DFT results

Task: estimate the DFT-r2SCAN result for Sc₃ZnN (space group Pm3̄m, no. 221).
Answer: Drude plasma frequency 0.61 eV, root-mean-square Fermi velocity 1.15 ×10⁵ m/s and ρ_0λ product 170 ×10⁻¹⁶ Ω m²

Task: estimate the DFT-r2SCAN result for Ca₂Pt₂Ag (space group C2/c, no. 15).
Answer: Drude plasma frequency 3.63 eV, root-mean-square Fermi velocity 6.06 ×10⁵ m/s, ρ_0λ product 23.9 ×10⁻¹⁶ Ω m², minimum plasma frequency 2.99 eV, highest plasma frequency ω_p in any direction 4.09 eV and resistivity–mean free path product along the best axis 19.9 ×10⁻¹⁶ Ω m²

Q: What does DFT-r2SCAN give for LaPtCuAl₂ (space group P4/nmm, no. 129)?
A: The Drude plasma frequency is 4.54 eV, the root-mean-square Fermi velocity is 4.53 ×10⁵ m/s, the ρ_0λ product is 11.7 ×10⁻¹⁶ Ω m², the minimum plasma frequency is 3.21 eV, the highest plasma frequency ω_p in any direction is 5.07 eV and the resistivity–mean free path product along the best axis is 9.20 ×10⁻¹⁶ Ω m².

Task: estimate the DFT-r2SCAN result for Hf₂AuC (space group R3̄m, no. 166).
Answer: Drude plasma frequency 4.03 eV, root-mean-square Fermi velocity 4.67 ×10⁵ m/s, ρ_0λ product 14.7 ×10⁻¹⁶ Ω m², minimum plasma frequency 2.72 eV, highest plasma frequency ω_p in any direction 4.55 eV and resistivity–mean free path product along the best axis 11.6 ×10⁻¹⁶ Ω m²

Q: What does DFT-r2SCAN give for Y₃MnAu₅ (space group R3̄, no. 148)?
A: The Drude plasma frequency is 1.90 eV, the root-mean-square Fermi velocity is 2.33 ×10⁵ m/s, the ρ_0λ product is 34.6 ×10⁻¹⁶ Ω m², the minimum plasma frequency is 1.77 eV, the highest plasma frequency ω_p in any direction is 2.14 eV and the resistivity–mean free path product along the best axis is 29.2 ×10⁻¹⁶ Ω m².

Q: What does DFT-r2SCAN give for ordered VW₂.₅Mo₀.₅ (space group Pbam, no. 55)?
A: The Drude plasma frequency is 6.20 eV, the root-mean-square Fermi velocity is 7.75 ×10⁵ m/s, the ρ_0λ product is 10.8 ×10⁻¹⁶ Ω m², the minimum plasma frequency is 5.87 eV, the highest plasma frequency ω_p in any direction is 6.40 eV and the resistivity–mean free path product along the best axis is 10.2 ×10⁻¹⁶ Ω m².

Task: estimate the DFT-r2SCAN result for V₅Mo₆Al (space group Cmmm, no. 65).
Answer: Drude plasma frequency 3.66 eV, root-mean-square Fermi velocity 3.07 ×10⁵ m/s, ρ_0λ product 12.8 ×10⁻¹⁶ Ω m², minimum plasma frequency 3.00 eV, highest plasma frequency ω_p in any direction 4.21 eV and resistivity–mean free path product along the best axis 10.4 ×10⁻¹⁶ Ω m²

Q: What does DFT-r2SCAN give for antiperovskite Sc3InB (space group Pm-3m)?
A: The Drude plasma frequency is 2.81 eV, the root-mean-square Fermi velocity is 2.70 ×10⁵ m/s and the ρ_0λ product is 18.7 ×10⁻¹⁶ Ω m².

Q: What does DFT-r2SCAN give for CaSc₃Ni₈ (space group R3m, no. 160)?
A: The Drude plasma frequency is 3.05 eV, the root-mean-square Fermi velocity is 2.92 ×10⁵ m/s, the ρ_0λ product is 16.2 ×10⁻¹⁶ Ω m², the minimum plasma frequency is 2.99 eV, the highest plasma frequency ω_p in any direction is 3.15 eV and the resistivity–mean free path product along the best axis is 15.3 ×10⁻¹⁶ Ω m².

Task: estimate the DFT-r2SCAN result for La4Ag3Ga (space group P4/mmm).
Answer: Drude plasma frequency 3.41 eV, root-mean-square Fermi velocity 4.25 ×10⁵ m/s, ρ_0λ product 19.8 ×10⁻¹⁶ Ω m², minimum plasma frequency 2.48 eV, highest plasma frequency ω_p in any direction 3.80 eV and resistivity–mean free path product along the best axis 16.5 ×10⁻¹⁶ Ω m²

Q: What does DFT-r2SCAN give for V2Ni5Rh2 (space group P-1)?
A: The Drude plasma frequency is 3.33 eV, the root-mean-square Fermi velocity is 2.34 ×10⁵ m/s, the ρ_0λ product is 11.3 ×10⁻¹⁶ Ω m², the minimum plasma frequency is 2.57 eV, the highest plasma frequency ω_p in any direction is 3.88 eV and the resistivity–mean free path product along the best axis is 8.65 ×10⁻¹⁶ Ω m².

Q: What does DFT-r2SCAN give for Mg₂Ag₉Zn (space group P4/mmm, no. 123)?
A: The Drude plasma frequency is 8.29 eV, the root-mean-square Fermi velocity is 12.9 ×10⁵ m/s, the ρ_0λ product is 9.50 ×10⁻¹⁶ Ω m², the minimum plasma frequency is 8.24 eV, the highest plasma frequency ω_p in any direction is 8.38 eV and the resistivity–mean free path product along the best axis is 9.47 ×10⁻¹⁶ Ω m².

Task: estimate the DFT-r2SCAN result for Nb6MoCr (space group I4/mmm).
Answer: Drude plasma frequency 6.23 eV, root-mean-square Fermi velocity 5.04 ×10⁵ m/s, ρ_0λ product 6.86 ×10⁻¹⁶ Ω m², minimum plasma frequency 5.07 eV, highest plasma frequency ω_p in any direction 6.73 eV and resistivity–mean free path product along the best axis 5.87 ×10⁻¹⁶ Ω m²

Task: estimate the DFT-r2SCAN result for Ce3Nd4SmN8 (space group R-3m).
Answer: Drude plasma frequency 2.28 eV, root-mean-square Fermi velocity 2.95 ×10⁵ m/s, ρ_0λ product 34.2 ×10⁻¹⁶ Ω m², minimum plasma frequency 2.09 eV, highest plasma frequency ω_p in any direction 2.37 eV and resistivity–mean free path product along the best axis 32.0 ×10⁻¹⁶ Ω m²

Task: estimate the DFT-r2SCAN result for CeNiSn₃ (space group Cmmm, no. 65).
Answer: Drude plasma frequency 3.06 eV, root-mean-square Fermi velocity 5.01 ×10⁵ m/s, ρ_0λ product 29.3 ×10⁻¹⁶ Ω m², minimum plasma frequency 1.58 eV, highest plasma frequency ω_p in any direction 3.61 eV and resistivity–mean free path product along the best axis 21.1 ×10⁻¹⁶ Ω m²

Q: What does DFT-r2SCAN give for Ba₂Mg₃AlSn₄ (space group P4̄m2, no. 115)?
A: The Drude plasma frequency is 4.03 eV, the root-mean-square Fermi velocity is 9.65 ×10⁵ m/s, the ρ_0λ product is 34.3 ×10⁻¹⁶ Ω m², the minimum plasma frequency is 0.43 eV, the highest plasma frequency ω_p in any direction is 4.93 eV and the resistivity–mean free path product along the best axis is 23.1 ×10⁻¹⁶ Ω m².

Task: estimate the DFT-r2SCAN result for Ca₂Ni₃Sn (space group R3̄m, no. 166).
Answer: Drude plasma frequency 4.17 eV, root-mean-square Fermi velocity 4.53 ×10⁵ m/s, ρ_0λ product 13.8 ×10⁻¹⁶ Ω m², minimum plasma frequency 3.41 eV, highest plasma frequency ω_p in any direction 5.37 eV and resistivity–mean free path product along the best axis 9.00 ×10⁻¹⁶ Ω m²

Q: What does DFT-r2SCAN give for LaTiPt₂Cu (space group I4̄m2, no. 119)?
A: The Drude plasma frequency is 3.28 eV, the root-mean-square Fermi velocity is 3.25 ×10⁵ m/s, the ρ_0λ product is 15.9 ×10⁻¹⁶ Ω m², the minimum plasma frequency is 2.55 eV, the highest plasma frequency ω_p in any direction is 3.59 eV and the resistivity–mean free path product along the best axis is 13.5 ×10⁻¹⁶ Ω m².

Task: estimate the DFT-r2SCAN result for La₂Si (space group Pnma, no. 62).
Answer: Drude plasma frequency 1.66 eV, root-mean-square Fermi velocity 2.49 ×10⁵ m/s, ρ_0λ product 47.9 ×10⁻¹⁶ Ω m², minimum plasma frequency 1.51 eV, highest plasma frequency ω_p in any direction 1.89 eV and resistivity–mean free path product along the best axis 36.8 ×10⁻¹⁶ Ω m²

Task: estimate the r2SCAN+U result for RaLa₂Mn₂O₇ (space group I4/mmm, no. 139).
Answer: Drude plasma frequency 2.22 eV, root-mean-square Fermi velocity 5.64 ×10⁵ m/s, ρ_0λ product 58.6 ×10⁻¹⁶ Ω m², minimum plasma frequency 0.29 eV, highest plasma frequency ω_p in any direction 2.71 eV and resistivity–mean free path product along the best axis 39.4 ×10⁻¹⁶ Ω m²

Q: What does DFT-r2SCAN give for Cu₃Ti₃NbO₁₂ (space group R3̄, no. 148)?
A: The Drude plasma frequency is 1.10 eV, the root-mean-square Fermi velocity is 1.85 ×10⁵ m/s, the ρ_0λ product is 82.5 ×10⁻¹⁶ Ω m², the minimum plasma frequency is 1.01 eV, the highest plasma frequency ω_p in any direction is 1.14 eV and the resistivity–mean free path product along the best axis is 73.9 ×10⁻¹⁶ Ω m².

Q: What does DFT-r2SCAN give for Sr₂Rh₅B₂ (space group R3̄m, no. 166)?
A: The Drude plasma frequency is 3.57 eV, the root-mean-square Fermi velocity is 3.51 ×10⁵ m/s, the ρ_0λ product is 14.8 ×10⁻¹⁶ Ω m², the minimum plasma frequency is 3.16 eV, the highest plasma frequency ω_p in any direction is 4.29 eV and the resistivity–mean free path product along the best axis is 10.5 ×10⁻¹⁶ Ω m².

Q: What does DFT-r2SCAN give for Y3Ru2Sn (space group P4/mmm)?
A: The Drude plasma frequency is 4.76 eV, the root-mean-square Fermi velocity is 6.98 ×10⁵ m/s, the ρ_0λ product is 15.8 ×10⁻¹⁶ Ω m², the minimum plasma frequency is 4.33 eV, the highest plasma frequency ω_p in any direction is 4.96 eV and the resistivity–mean free path product along the best axis is 14.8 ×10⁻¹⁶ Ω m².

Task: estimate the DFT-r2SCAN result for Ca₂Ir₃PdGe₄ (space group P4̄m2, no. 115).
Answer: Drude plasma frequency 3.89 eV, root-mean-square Fermi velocity 4.21 ×10⁵ m/s, ρ_0λ product 14.8 ×10⁻¹⁶ Ω m², minimum plasma frequency 2.51 eV, highest plasma frequency ω_p in any direction 4.41 eV and resistivity–mean free path product along the best axis 11.9 ×10⁻¹⁶ Ω m²

Q: What does DFT-r2SCAN give for NiAlSi (space group R3̄m, no. 166)?
A: The Drude plasma frequency is 6.55 eV, the root-mean-square Fermi velocity is 8.82 ×10⁵ m/s, the ρ_0λ product is 10.5 ×10⁻¹⁶ Ω m², the minimum plasma frequency is 5.95 eV, the highest plasma frequency ω_p in any direction is 6.83 eV and the resistivity–mean free path product along the best axis is 9.72 ×10⁻¹⁶ Ω m².

Q: What does DFT-r2SCAN give for ZrIrAs (space group Imm2)?
A: The Drude plasma frequency is 3.56 eV, the root-mean-square Fermi velocity is 5.09 ×10⁵ m/s, the ρ_0λ product is 20.6 ×10⁻¹⁶ Ω m², the minimum plasma frequency is 3.30 eV, the highest plasma frequency ω_p in any direction is 3.72 eV and the resistivity–mean free path product along the best axis is 18.6 ×10⁻¹⁶ Ω m².

Task: estimate the DFT-r2SCAN result for VPd₆Cu₅ (space group Cmmm, no. 65).
Answer: Drude plasma frequency 2.95 eV, root-mean-square Fermi velocity 3.08 ×10⁵ m/s, ρ_0λ product 21.2 ×10⁻¹⁶ Ω m², minimum plasma frequency 2.83 eV, highest plasma frequency ω_p in any direction 3.12 eV and resistivity–mean free path product along the best axis 20.3 ×10⁻¹⁶ Ω m²

Q: What does DFT-r2SCAN give for Mn₂CoAl (space group P4mm, no. 99)?
A: The Drude plasma frequency is 3.78 eV, the root-mean-square Fermi velocity is 3.70 ×10⁵ m/s, the ρ_0λ product is 14.8 ×10⁻¹⁶ Ω m², the minimum plasma frequency is 2.58 eV, the highest plasma frequency ω_p in any direction is 4.26 eV and the resistivity–mean free path product along the best axis is 13.1 ×10⁻¹⁶ Ω m².

Task: estimate the DFT-r2SCAN result for Ba₂AuSi (space group Cmcm, no. 63).
Answer: Drude plasma frequency 2.99 eV, root-mean-square Fermi velocity 4.44 ×10⁵ m/s, ρ_0λ product 26.1 ×10⁻¹⁶ Ω m², minimum plasma frequency 0.75 eV, highest plasma frequency ω_p in any direction 3.84 eV and resistivity–mean free path product along the best axis 17.4 ×10⁻¹⁶ Ω m²

Task: estimate the DFT-r2SCAN result for VCoPt (space group Cmcm, no. 63).
Answer: Drude plasma frequency 3.41 eV, root-mean-square Fermi velocity 2.58 ×10⁵ m/s, ρ_0λ product 12.0 ×10⁻¹⁶ Ω m², minimum plasma frequency 1.81 eV, highest plasma frequency ω_p in any direction 4.46 eV and resistivity–mean free path product along the best axis 7.33 ×10⁻¹⁶ Ω m²

Task: estimate the DFT-r2SCAN result for HfNbFeSi₂ (space group C2/m, no. 12).
Answer: Drude plasma frequency 1.91 eV, root-mean-square Fermi velocity 1.85 ×10⁵ m/s, ρ_0λ product 26.8 ×10⁻¹⁶ Ω m², minimum plasma frequency 1.58 eV, highest plasma frequency ω_p in any direction 2.13 eV and resistivity–mean free path product along the best axis 22.3 ×10⁻¹⁶ Ω m²

Task: estimate the DFT-r2SCAN result for Fe₃Rh₁₂Al (space group P4/mmm, no. 123).
Answer: Drude plasma frequency 4.10 eV, root-mean-square Fermi velocity 3.26 ×10⁵ m/s, ρ_0λ product 10.8 ×10⁻¹⁶ Ω m², minimum plasma frequency 3.11 eV, highest plasma frequency ω_p in any direction 4.51 eV and resistivity–mean free path product along the best axis 9.15 ×10⁻¹⁶ Ω m²